DFT results

Calculations on the gas-phase reaction Al(iPr-amd)Cl2 → AlHCl2 + CH3CH(CH3)NC(CH3)NC(CH3)CH3 (iPr-amd: N,N'-diisopropylacetamidinate) with PBE0-D3(BJ) (remark: not checked against measurements) yield a ΔH_rxn at 298 K of 321.2 kJ mol⁻¹ and a ΔrS at 298 K, 1 bar of 197 J/(mol K).

With PBE0-D3(BJ), we obtain for the gas-phase reaction Si(OMe)4 + H2O → Si(OH)(OMe)3 + MeOH (remark: not checked against measurements) a heat of reaction at 298 K (ΔH, negative if exothermic) of 2.4 kJ mol⁻¹ and a molar reaction entropy Δ_rS_m at 298 K and 1 bar of 26 J/(mol K).

Calculations on the gas-phase reaction Hdmap → CH3C(CH2)OH + HN(CH3)2 (Hdmap: 1-dimethylamino-2-propanol) with r²SCAN+rVV10//PBE0-D3(BJ) (remark: not checked against measurements) yield a ΔH_rxn at 298 K of 62.9 kJ mol⁻¹.

With CCSD(T)//ωB97X-D3(BJ), we obtain for the gas-phase reaction HCl + Si(NH2)(OSiH3)3 → NH3 + SiCl(OSiH3)3 (second reactant: a molecular model of an amino group on oxide; surface modeled: silicon oxynitride) (remark: not checked against measurements) a heat of reaction ΔH at 298 K of -29.1 kJ mol⁻¹.

Calculations on the gas-phase reaction Al(CH3CH(CH2)CH3)2(EtCp) → AlH(CH3CH(CH2)CH3)(EtCp) + CH3C(CH2)CH3 with CCSD(T)//PBE0-D3(BJ) (remark: the same calculation in ωB97M-V missed its lab check) yield a ΔH_rxn at 298 K of 100.3 kJ mol⁻¹.

Calculations on the gas-phase oxidative addition Ru(PhEt) + CH3CH2I → Ru(C2H5)(PhEt)I (PhEt: ethylbenzene) with r²SCAN-D4//ωB97X-D3(BJ) (ωB97X-V for some structures) (remark: the same calculation in ωB97M-V missed its lab check on transition metals' reaction enthalpies) yield a heat of reaction ΔH at 298 K of -323.2 kJ mol⁻¹.

With ωB97M-V//PBE0-D3(BJ), we obtain for the gas-phase reaction Sc(OiPr)3 + NH3 → Sc(NH2)(OiPr)2 + iPrOH (remark: not checked against measurements) a heat of reaction at 298 K (ΔH, negative if exothermic) of 73.0 kJ mol⁻¹, a free energy change ΔG for the reaction at 298 K, 1 bar of 66 kJ mol⁻¹, a free energy change ΔG for the reaction at 500 K, 1 bar of 58 kJ mol⁻¹ and a free energy change ΔG for the reaction at 700 K, 1 bar of 50 kJ mol⁻¹.

Calculations on the gas-phase ligand exchange HfF4 + SiH3N(CH3)2 → Hf(N(CH3)2)F3 + SiH3F with PBE0-D3(BJ)//ωB97X-D3(BJ) (remark: not checked against measurements) yield a heat of reaction ΔH at 298 K of 24.9 kJ mol⁻¹.

Calculations on the gas-phase insertion SnCl4 + SiCl2 → Sn(SiCl3)Cl3 with PW6B95-D3(BJ)//ωB97X-D3(BJ) yield a heat of reaction ΔH at 298 K of -182.3 kJ mol⁻¹.

Calculations on the gas-phase reaction Al(N(CH3)2)2(EtCp) → Al(N(CH3)2)2 + EtCp with r²SCAN-D4//PBE0-D3(BJ) (remark: not checked against measurements) yield a ΔH_rxn at 298 K of 292.6 kJ mol⁻¹.

With rev-vdW-DF2//PBE0-D3(BJ), we obtain for the gas-phase reaction Al(N(CH3)2)2(CH3) → Al(N(CH3)2)(CH3N)(CH3) + CH3 (remark: not checked against measurements) a ΔH_rxn at 298 K of 353.5 kJ mol⁻¹.

Calculations on the gas-phase reaction CH3NCH2 → CH2NCH2 + H with ωB97M(2)//PBE0-D3(BJ) (remark: not checked against measurements) yield a ΔH_rxn at 298 K of 372.9 kJ mol⁻¹.

Calculations on the gas-phase reaction TiF4 + H2S → TiF3(SH) + HF with CCSD(T)//PBE0-D3(BJ) (remark: not checked against measurements) yield a heat of reaction at 298 K (ΔH, negative if exothermic) of 80.2 kJ mol⁻¹.

Calculations on the gas-phase reaction HfCpCl3 + SiF(OSiH3)3 → HfCl3F + Si(OSiH3)3(cyclo[CHCHCHCHCH]) (second reactant: a molecular model of a fluoride; surface modeled: silica) with PW6B95-D3(BJ)//ωB97X-D3(BJ) (remark: not checked against measurements) yield a heat of reaction ΔH at 298 K of 124.0 kJ mol⁻¹.

With ωB97M-V//PBE0-D3(BJ), we obtain for the gas-phase reaction SiI3OH → SiI2O + HI (remark: not checked against measurements) a ΔH_rxn at 298 K of 245.7 kJ mol⁻¹.

Calculations on the gas-phase reaction Al(N(CH3)2)2(MeCp) → Al(MeCp) + CH3N(CH3)N(CH3)CH3 with ωB97M(2)//PBE0-D3(BJ) (remark: not checked against measurements) yield a ΔH_rxn at 298 K of 254.0 kJ mol⁻¹.

Calculations on the gas-phase reaction SiH3OCH3 → SiH2OCH3 + H with PBE0-D3(BJ) (remark: not checked against measurements) yield a ΔH_rxn at 298 K of 366.0 kJ mol⁻¹ and a ΔrS at 298 K, 1 bar of 123 J/(mol K).

Calculations on the bimolecular gas-phase exchange MoO2I2 + Zn(C2H5)2 → MoO2(C2H5)I + Zn(C2H5)I with PBE0-D3(BJ)//ωB97X-D3(BJ) (remark: not checked against measurements) yield a heat of reaction ΔH at 298 K of -66.9 kJ mol⁻¹.

With r²SCAN-D4//PBE0-D3(BJ), we obtain for the gas-phase reaction Al(N(CH3)2)2(EtCp) → Al(cyclo[C(CH2CH2)CHCHCHCH])(N(CH3)2) + HN(CH3)2 (remark: not checked against measurements) a ΔH_rxn at 298 K of 141.0 kJ mol⁻¹.

With PBE0-D3(BJ), we obtain for the gas-phase reaction AlH2(EtCp) → AlH + EtCpH (EtCpH: 1-ethylcyclopentadiene) (remark: not checked against measurements) a ΔH_rxn at 298 K of 214.0 kJ mol⁻¹ and a ΔrS at 298 K, 1 bar of 139 J/(mol K).

With ωB97M(2)//PBE0-D3(BJ), we obtain for the gas-phase reaction ZnMe2 + H2S → ZnMe(SH) + CH4 (remark: not checked against measurements) a heat of reaction at 298 K (ΔH, negative if exothermic) of -109.7 kJ mol⁻¹.

Calculations on the gas-phase reaction Se(iPr)2 → SeH(iPr) + propene with r²SCAN-D4//PBE0-D3(BJ) (remark: not checked against measurements) yield a heat of reaction at 298 K (ΔH, negative if exothermic) of 90.3 kJ mol⁻¹.

Calculations on the gas-phase reaction Ru(tmm)(CO)2 + Si(OH)3(Si(OH)3) → Ru(Si(OH)3)2(tmm)(CO)2 (second reactant: a molecular model of an oxygen vacancy, which is an Si-Si bond; surface modeled: silica; tmm: trimethylenemethane) with ωB97M-V//ωB97X-D3(BJ) (remark: not checked against measurements) yield a heat of reaction ΔH at 298 K of -189.1 kJ mol⁻¹, a free enthalpy of reaction Δ_rG at 100 °C and 1 bar of -104.8 kJ mol⁻¹, a free enthalpy of reaction Δ_rG at 200 °C and 1 bar of -82.3 kJ mol⁻¹, a free enthalpy of reaction Δ_rG at 300 °C and 1 bar of -59.8 kJ mol⁻¹ and a free enthalpy of reaction Δ_rG at 400 °C and 1 bar of -37.5 kJ mol⁻¹.

With PBE0-D3(BJ), we obtain for the gas-phase reaction SiMe3(NMe2) + HF → SiMe2F(NMe2) + CH4 a heat of reaction at 298 K (ΔH, negative if exothermic) of -154.0 kJ mol⁻¹ and a molar reaction entropy Δ_rS_m at 298 K and 1 bar of -5 J/(mol K).

Calculations on the gas-phase reaction MoOCl4 + SiH(OSiH3)3 → MoH(O)Cl3 + SiCl(OSiH3)3 (second reactant: a molecular model of a hydride; surface modeled: silica) with ωB97M-V//ωB97X-D3(BJ) (remark: not checked against measurements) yield a heat of reaction ΔH at 298 K of -65.3 kJ mol⁻¹, a free enthalpy of reaction Δ_rG at 100 °C and 1 bar of -78.5 kJ mol⁻¹, a free enthalpy of reaction Δ_rG at 200 °C and 1 bar of -81.5 kJ mol⁻¹, a free enthalpy of reaction Δ_rG at 300 °C and 1 bar of -84.4 kJ mol⁻¹ and a free enthalpy of reaction Δ_rG at 400 °C and 1 bar of -87.2 kJ mol⁻¹.

Calculations on the gas-phase abstraction TaH3Cp2 + OH → TaH2Cp2 + H2O with PW6B95-D3(BJ)//ωB97X-D3(BJ) (remark: the same calculation in ωB97M-V missed its lab check on transition metals' reaction enthalpies; strong spin-orbit coupling is left out) yield a heat of reaction ΔH at 298 K of -223.3 kJ mol⁻¹.

With r²SCAN+rVV10//PBE0-D3(BJ), we obtain for the gas-phase reaction AlH(CH3)I → AlHI + CH3 (remark: not checked against measurements) a ΔH_rxn at 298 K of 313.3 kJ mol⁻¹.

Calculations on the gas-phase reaction AlH2(NMe2) → AlH3 + MeN=CH2 with ωB97M(2)//PBE0-D3(BJ) (remark: not checked against measurements) yield a heat of reaction at 298 K (ΔH, negative if exothermic) of 191.6 kJ mol⁻¹.

Calculations on the gas-phase proton-transfer reaction MoO2Cl2 + HCOOH → MoO2(HCOO)Cl + HCl with PW6B95-D3(BJ)//ωB97X-D3(BJ) (remark: the same calculation in ωB97M-V missed its lab check on transition metals' reaction enthalpies) yield a heat of reaction ΔH at 298 K of 25.6 kJ mol⁻¹.

Calculations on the gas-phase reaction Mo(PhEt)2 → Mo(cyclo[C(CH2)CHCHCHCHCH])(PhEt) + CH3 (PhEt: ethylbenzene) with optB88-vdW//PBE0-D3(BJ) (remark: not checked against measurements) yield a ΔH_rxn at 298 K of 296.1 kJ mol⁻¹.

With CCSD(T)//PBE0-D3(BJ), we obtain for the gas-phase reaction NbO(OtBu)3 → NbO(OH)(OtBu)2 + Me2C=CH2 (remark: not checked against measurements) a heat of reaction at 298 K (ΔH, negative if exothermic) of 78.7 kJ mol⁻¹.

With CCSD(T)//PBE0-D3(BJ), we obtain for the gas-phase reaction Sb(NEtMe)3 + NH3 → Sb(NH2)(NEtMe)2 + HNEtMe (remark: not checked against measurements) a heat of reaction at 298 K (ΔH, negative if exothermic) of 6.6 kJ mol⁻¹.